Computed values

BaCaTi2O6 [P4/mmm] (uniaxially strained by -0.8% along [110]) was studied in PBE, where its atomic volume equals 12 Å³/atom.
Within PBEsol, Ge2HfN4 [Cc] (+0.5% biaxial strain in the (100) plane) is found to have an atomic volume of 12 Å³/atom.
Within PET-OMAD-S (machine-learned potential), In3AlPSb3 [Pmm2] is found to have an atomic volume of 31 Å³/atom.
Within PBE, SnGe3O8 [C2/m] ((001)-plane biaxial strain: -0.5%) is found to have an atomic volume of 10 Å³/atom.